Simulation summary

## ZnAuLa2Ge2 (Pmm2, #25)
r²SCAN results
volume: 23.7 Å³ per atom

## Al(110) on top of Sc2O3(110)
r²SCAN+rVV10 results
smallest cross-interface atomic separation: 1.82 angstrom
interfacial dipole shift: 2.27 eV

## Cmcm TaB(010) on Fm-3m SrTe(100)
r²SCAN+rVV10 results
remark: this method failed a lab check: work of separation
work per unit area to separate the interface into two free surfaces: 1.33 J/m^2

## ScGe2(010) on top of BaSiN2(010)
r²SCAN+rVV10 results
remark: this method failed a lab check: work of separation
work per unit area to separate the interface into two free surfaces: 0.781 J/m^2

## Nb2O5(111) on top of InTaO4(010)
r²SCAN+rVV10 results
work per unit area to separate the interface into two free surfaces: 1.00 J/m^2
smallest cross-interface atomic separation: 2.11 angstrom
interfacial dipole shift: 0.374 eV

## Bi(0001) coating on MgF2(110)
r²SCAN+rVV10 results
interlayer distance at the interface: 2.49 angstrom

## Sr2CaO3 (P-3m1)
r²SCAN results
reaction energy for sulfidation by H2S: -1.19 eV per H₂S

## cubic BN(110)/AlSb(110) heterostructure
r²SCAN+rVV10 with HSE06 band edges results
VBM of the film relative to the substrate: -2.53 eV
CBM of the film relative to the substrate: 1.71 eV

## Ti3ZrBa4O12 (I4mm, #107)
r²SCAN results
net magnetic moment μ: 0.00 μB/atom

## Ba4Te2I3 (P-3m1, #164)
r²SCAN results
mass density: 4.66 g/cm^3
E_compound − E_competing phases: 36 meV per atom
cohesion energy: 3.80 eV atom⁻¹
density of states at the Fermi level: 0.22 per eV per atom

## In3Mg5 (Fmmm, #69)
r²SCAN results
bulk modulus K: 46 GPa

## 1L MoTe2/RuAl(110) interface
r²SCAN+rVV10 results
unrelaxed interfacial cleavage energy: 1.65 J/m^2
equilibrium interlayer distance d_eq: 2.58 angstrom
work function Φ of the contact: 4.85 eV
vacuum level shift on adding the 2D layer: -0.563 eV

## Fm-3m LaN(100) on Cmc21 BaZnF4(110)
r²SCAN+rVV10 with HSE06 band edges results
VBM of the film relative to the substrate: 4.40 eV
CBM of the film relative to the substrate: -2.12 eV

## ZrB2(10-11) on top of ZnSe(110)
r²SCAN+rVV10 results
remark: this method failed a lab check: work of separation
work per unit area to separate the interface into two free surfaces: 1.45 J/m^2

## Li on a GaP(110) substrate
r²SCAN with HSE06 band edges results
remark: this method failed a lab check: a barrier's change between two contacts on one III–V crystal; this method failed a lab check: a barrier's change between two nitrides or other such compounds on Si or Ge
Φ_Bn: 0.241 eV
Φ_Bp: 1.99 eV

## ScPt3(111) on top of TiSi2(010) [Fddd]
r²SCAN+rVV10 results
work per unit area to separate the interface into two free surfaces: 3.93 J/m^2
smallest cross-interface atomic separation: 2.30 angstrom
Φ(film) − Φ(substrate): 0.591 eV

## ZrN(100) on top of InTe(100)
r²SCAN+rVV10 results
work per unit area to separate the interface into two free surfaces: 1.33 J/m^2
smallest cross-interface atomic separation: 2.98 angstrom
Φ(film) − Φ(substrate): -2.29 eV

## K2Se(110)/BaTe3(001) heterostructure, fit 2
r²SCAN+rVV10 with HSE06 band edges results
VBM of the film relative to the substrate: -0.290 eV
CBM of the film relative to the substrate: 1.29 eV

## ZnMgS2 (Pna2_1, #33)
HSE06 with spin-orbit coupling where it matters, over all directions results
CBM effective mass: 0.25 m₀

## AlAs0.875Sb0.125/InAs heterostructure, coherently strained to (110)-oriented InP
HSE06 + SOC results
CBM of the second layer relative to the first layer: -0.859 eV
VBM of the first layer relative to the second layer: -0.415 eV
computed band gap of the first layer: 1.65 eV
computed band gap of the second layer: 0.375 eV

## Na(110) on top of Pt2Ge(10-10)
r²SCAN+rVV10 results
work per unit area to separate the interface into two free surfaces: 1.86 J/m^2
smallest cross-interface atomic separation: 2.86 angstrom
Φ(film) − Φ(substrate): -2.11 eV

## In(101) on LaAlO3(11−20) (rhombohedral perovskite structure)
r²SCAN+rVV10 results
remark: this method failed a lab check: a work of adhesion's change between two substrates
reversible work per unit area to separate the interface into two free surfaces: 0.670 J/m^2
work of adhesion (capped at twice the metal surface energy): 0.674 J/m^2
Young contact angle θ_Y: 72.3 degrees

## Al3Ru/amorphous SiO2
r²SCAN with HSE06 band edges results
remark: a learned potential made the glass; doubtful
Φ_Bp: 5.35 eV

## Sr3SiO(010)/BaS(100) heterostructure
r²SCAN+rVV10 with HSE06 band edges results
VBM of the film relative to the substrate: 3.01 eV
CBM of the film relative to the substrate: 0.628 eV